DFT results

Task: estimate the DFT (r2SCAN) result for Ta3NbAu (P-1).
Answer: nearest neighbours (Ta–Ta) 2.76 Å, nearest neighbours (Ta–Nb) 2.80 Å and nearest neighbours (Ta–Au) 2.82 Å

Q: What does r2SCAN+rVV10 give for Na₂MnGeSe₄ (I4̄)?
A: The nearest neighbours (Ge–Se) is 2.36 Å, the nearest neighbours (Mn–Se) is 2.51 Å and the nearest neighbours (Na–Se) is 2.81 Å.